[DFT-PBEsol] FeB-type TiSi, (001) slab, slab thickness = 7.5 Å: density of electronic states g(E) within roughly 0.2 eV on either side of the Fermi level = 1.080 states/eV per atom
[rVV10] 3R-MoSe2, two-dimensional (2D) nanosheet, 4 monolayers (remark: doubtful): conduction band minimum below the vacuum level = 4.33 eV
[WC] Ru3Ga [I4/mmm, tetragonal], (100) slab, slab thickness = 7.4 Å (remark: doubtful: it includes the strain energy of another functional's geometry): specific surface energy = 2.64 J/m2
[PBE0@PBE] SnO [Pmn21, orthorhombic], two-dimensional (2D) nanosheet, 1 monolayer: theoretical minimum direct band gap = 4.373 eV [measured: bulk SnO (P4/nmm): smallest direct gap 2.5 eV]
[DFT-PBEsol] Cd5HgS6 [P3m1], neutral S vacancy (site 1 of 6), 36-atom cell, from the pure elements: energy of formation = 2.77 eV
[PET-OMat-S (machine-learned potential)] TiNi [P4/mmm] (remark: doubtful: the cell and its end members may not have kept one structure): alloy formation energy referenced to the Fm-3m phases of titanium and nickel = -380.5 meV/atom
[DFT (LDA)] Mg3S2Se [P-3m1, trigonal], phosphorus substituting for selenium, sublattice concentration 1/4: substitution energy E_sub = 2.29 eV
[RPBE] TaNbP2 [Imm2, orthorhombic] (remark: doubtful: it includes the strain energy of another functional's geometry): ΔHf = -0.94 eV atom⁻¹